Within r2SCAN+rVV10, Cu2NiTe3 (P21/m) is found to have a real relative permittivity (n² − k²) at 633 nm of -6.7 and an imaginary relative permittivity (2nk) at 633 nm of 9.0.